DFT results

orthorhombic Zr3CSb (Cmcm)
functional: r2SCAN
reflectance (450 nm): 40 %
reflectance (550 nm): 46 %
reflectance (633 nm): 49 %
reflectance (650 nm): 50 %

SrCu4Al2 (I4/mcm)
functional: r2SCAN
reflectance (450 nm): 48 %
reflectance (550 nm): 45 %
reflectance (633 nm): 55 %
reflectance (650 nm): 60 %

tetragonal La-Mg-Ni-Sn compound LaMgNiSn2 (P4/nmm)
functional: r2SCAN
reflectance (450 nm): 46 %
reflectance (550 nm): 50 %
reflectance (633 nm): 52 %
reflectance (650 nm): 52 %

LaPtZn2Ga (Imm2)
functional: r2SCAN
reflectance (450 nm): 49 %
reflectance (550 nm): 56 %
reflectance (633 nm): 62 %
reflectance (650 nm): 65 %

hexagonal yttrium vanadium germanide YVGe3 (P63/mmc)
functional: r2SCAN
reflectance (450 nm): 56 %
reflectance (550 nm): 57 %
reflectance (633 nm): 55 %
reflectance (650 nm): 54 %

Au4Ga2Bi3 (C2/m)
functional: r2SCAN
reflectance (450 nm): 74 %
reflectance (550 nm): 74 %
reflectance (633 nm): 74 %
reflectance (650 nm): 74 %

hexagonal Eu-Tl compound EuTl2 (P63/mmc)
functional: r2SCAN
reflectance (450 nm): 64 %
reflectance (550 nm): 67 %
reflectance (633 nm): 66 %
reflectance (650 nm): 65 %

monoclinic Pd-Cu-Au compound Pd5Cu2Au5 (C2/m)
functional: r2SCAN
reflectance (450 nm): 53 %
reflectance (550 nm): 59 %
reflectance (633 nm): 63 %
reflectance (650 nm): 63 %

BaSr2CaNi (P4/mmm)
functional: r2SCAN
reflectance (450 nm): 55 %
reflectance (550 nm): 49 %
reflectance (633 nm): 50 %
reflectance (650 nm): 52 %

orthorhombic Mo-Ir-Zn compound MoIr2Zn2 (Cmmm)
functional: r2SCAN
reflectance (450 nm): 61 %
reflectance (550 nm): 60 %
reflectance (633 nm): 61 %
reflectance (650 nm): 61 %

Li2BaMg2Ge2 (R-3m)
functional: r2SCAN
reflectance (450 nm): 43 %
reflectance (550 nm): 44 %
reflectance (633 nm): 45 %
reflectance (650 nm): 44 %

Ag3Al (I4/mmm)
functional: r2SCAN
reflectance (450 nm): 59 %
reflectance (550 nm): 67 %
reflectance (633 nm): 77 %
reflectance (650 nm): 79 %

monoclinic strontium aluminum germanide Sr2Al2Ge3 (C2/m)
functional: r2SCAN
reflectance (450 nm): 45 %
reflectance (550 nm): 42 %
reflectance (633 nm): 40 %
reflectance (650 nm): 40 %

monoclinic Hg2AsF6 (C2/m)
functional: r²SCAN+rVV10
reflectance (450 nm): 36 %
reflectance (550 nm): 37 %
reflectance (633 nm): 37 %
reflectance (650 nm): 37 %

monoclinic Ag-Zn-Ga-Al compound AgZnGaAl2 (P21/m)
functional: r2SCAN
reflectance (450 nm): 83 %
reflectance (550 nm): 81 %
reflectance (633 nm): 82 %
reflectance (650 nm): 82 %

monoclinic palladium silver selenide Pd3Ag2Se2 (C2/m)
functional: r2SCAN
reflectance (450 nm): 40 %
reflectance (550 nm): 48 %
reflectance (633 nm): 52 %
reflectance (650 nm): 52 %